Calculated properties

SrHgO2 [R-3m] (+0.75% biaxial strain in the (0001) plane) was studied in DFT-LDA, where its energy relative to the unstrained structure equals 0.707 meV per atom and its half-trace of the in-plane stress tensor (compression negative) equals 0.790 GPa.
NaZnAs [P4/nmm] (-2.25% (001) biaxial strain) was studied in DFT (PBEsol), where its energy relative to the unstrained structure equals 7.515 meV per atom and its half-trace of the in-plane stress tensor (compression negative) equals -2.606 GPa.
Within rev-vdW-DF2, CuAu-ordered InGaP2 [P-4m2] (+1.5% biaxial strain in the (001) plane) is found to have an energy relative to the unstrained structure of 3.159 meV per atom and a half-trace of the in-plane stress tensor (compression negative) of 1.474 GPa.
D022 TaAl3 [I4/mmm] (-3.6% biaxial strain in the (110) plane, other dimensions held) was studied in EAM (force field), where its energy relative to the unstrained structure equals 38.26 meV per atom and its half-trace of the in-plane stress tensor (compression negative) equals -10.93 GPa.
ZrPtGe [F-43m] (+2% (111) biaxial strain) was studied in DFT (PBE), where its energy relative to the unstrained structure equals 12.11 meV per atom and its half-trace of the in-plane stress tensor (compression negative) equals 4.929 GPa.
Within rev-vdW-DF2, zinc-blende InP (-3% strain applied along the [001] axis) is found to have an energy relative to the unstrained structure of 3.754 meV per atom and an applied uniaxial stress (σ > 0 for tension) of -1.461 GPa.
GaBAsSb [R3m] (+1.6% (0001) biaxial strain) was studied in DFT-LDA, where its energy relative to the unstrained structure equals 6.335 meV per atom and its half-trace of the in-plane stress tensor (compression negative) equals 3.113 GPa.
Within DFT (r2SCAN), NiSi3P4 [I-42m] (+1% (001) biaxial strain) is found to have an energy relative to the unstrained structure of 1.975 meV per atom and a half-trace of the in-plane stress tensor (compression negative) of 1.857 GPa.
MgGeN2 [P3m1] (+1.6% (0001) biaxial strain) was studied in DFT (PBEsol), where its energy relative to the unstrained structure equals 5.614 meV per atom and its half-trace of the in-plane stress tensor (compression negative) equals 4.691 GPa.
zinc-blende CdS [F-43m] (+2% biaxial strain in the (111) plane, other dimensions held) was studied in revPBE+D3(BJ), where its energy relative to the unstrained structure equals 7.409 meV per atom and its half-trace of the in-plane stress tensor (compression negative) equals 2.501 GPa.
Within r²SCAN+rVV10, 2H-SiC [P6_3mc] (+1% (10-10) biaxial strain) is found to have an energy relative to the unstrained structure of 3.519 meV per atom and a half-trace of the in-plane stress tensor (compression negative) of 5.652 GPa.
Within GFN1-xTB (tight binding), GaAlP2 [P-4m2] (+2% (001) biaxial strain, out-of-plane dimension fixed) is found to have an energy relative to the unstrained structure of 8.210 meV per atom and a half-trace of the in-plane stress tensor (compression negative) of 2.859 GPa.
β-Li3Sb (-1% strain applied along the [111] axis) was studied in PET-MAD-S 1.6 (machine-learned potential), where its energy relative to the unstrained structure equals 0.502 meV per atom and its applied uniaxial stress (σ > 0 for tension) equals -0.961 GPa.
Within DFT (PBE), tetragonal PbTiO3 [P4mm] (-3% (001) biaxial strain, out-of-plane dimension fixed) (remark: doubtful: it relaxed to a cell whose proportions differ from the given one's by over 8%) is found to have an energy relative to the unstrained structure of 24.11 meV per atom and a half-trace of the in-plane stress tensor (compression negative) of -9.293 GPa.
Within WC, wurtzite BP (-3.6% (11-20) biaxial strain) is found to have an energy relative to the unstrained structure of 47.04 meV per atom and a half-trace of the in-plane stress tensor (compression negative) of -18.50 GPa.
rock-salt CaO [Fm-3m] (-1.5% strain applied along the [001] axis) was studied in DFT (PBE), where its energy relative to the unstrained structure equals 1.829 meV per atom and its applied uniaxial stress (σ > 0 for tension) equals -2.817 GPa.
NaCl-type SrTe (+2.4% (110) biaxial strain, out-of-plane dimension fixed) was studied in SevenNet-0 (machine-learned potential), where its energy relative to the unstrained structure equals 8.176 meV per atom and its half-trace of the in-plane stress tensor (compression negative) equals 1.365 GPa.
ZrS [P4/nmm] (shear strain of +6.75% between the [100] and [001] directions) was studied in PET-OMat-S (machine-learned potential), where its energy relative to the unstrained structure equals 3.768 meV per atom and its shearing stress equals 1.345 GPa.
Within PET-OMAD-S (machine-learned potential), cubic diamond (C) (+0.8% strain applied along the [001] axis) is found to have an energy relative to the unstrained structure of 1.092 meV per atom and an applied uniaxial stress (σ > 0 for tension) of 7.563 GPa.
zeta′-Au5Sn (+2.4% strain applied along the [0001] axis) was studied in DFT (PBEsol) (remark: doubtful), where its energy relative to the unstrained structure equals 3.694 meV per atom.
Within DFT (r2SCAN), hexagonal diamond Si (+3% (10-10) biaxial strain, out-of-plane dimension fixed) is found to have an energy relative to the unstrained structure of 26.31 meV per atom and a half-trace of the in-plane stress tensor (compression negative) of 6.550 GPa.
MgO [Fm-3m] (-1.5% biaxial strain in the (001) plane) was studied in MACE-MPA-0 (machine-learned potential), where its energy relative to the unstrained structure equals 4.249 meV per atom and its half-trace of the in-plane stress tensor (compression negative) equals -4.891 GPa.
A-La2O3 (+1.2% (0001) biaxial strain) was studied in PET-OMat-S (machine-learned potential), where its energy relative to the unstrained structure equals 3.104 meV per atom and its half-trace of the in-plane stress tensor (compression negative) equals 2.431 GPa.
rock-salt MgSe [Fm-3m] (+3% uniaxial strain along [110]) was studied in PET-MAD-S 1.6 (machine-learned potential), where its energy relative to the unstrained structure equals 6.032 meV per atom and its applied uniaxial stress (σ > 0 for tension) equals 3.086 GPa.